Calculated properties

formula; space group; theory; result
orthorhombic GdTe₃; Cmcm; r²SCAN+rVV10; net magnetization 0.00 μB/atom
monoclinic Ta₆S; -; r2SCAN; net magnetization 0.00 μB/atom
MnIr8; I4/mmm; r2SCAN; E_form -0.10 eV atom⁻¹
Y3Ga5; Pnma; r²SCAN+rVV10; cell volume per atom 20.8 A^3/atom